First-principles data

| Crystal | System | Method | Remark | Standard deviation of the formation energy over sites, charge state -1 [eV] |
|---|---|---|---|---|
| interstitial H in amorphous InGaZnO4 | Fermi level at the conduction band minimum, against ½H2 | hybrid DFT (HSE06) | a learned potential made the glass; not checked against measurements; some of its traps are shallow in r2SCAN, and may ionise in a larger cell | 0.37 |